DFT results

Ag2AlGaS4 (I-4), Al_Ga× defect, 32-atom host supercell, chemical potentials taken from the elemental phases by DFT-r2SCAN -> defect formation energy -1.15 eV
InBi (indium bismuthide) (F-43m), (110) facet, slab thickness = 7.3 Å by DFT-PBE -> conduction band minimum below the vacuum level 4.08 eV